With rev-vdW-DF2//r²SCAN+rVV10, we obtain for the reaction Hf(NMe2)4 → Hf(NMe2)3* + NMe2* (dissociative adsorption) on W(110)-(2×1)-O surface (0.5 ML, threefold hollow sites) (cell cross-section 1.13 nm² parallel to the surface) (remark: r2SCAN+rVV10 missed its lab check on barriers; a higher saddle may lie on the way; a lower path may exist; crowded by its periodic images; the saddle covers only a later part of the step; the saddle covers only part of the step) an activation energy of the reverse reaction of 0.24 eV.

Calculations on bismuth replacing aluminum in α-AlF3 [R-3c] with r²SCAN yield a μ_Bi in the PAW sphere at defect charge state q = -1 of 0.54 Bohr magnetons.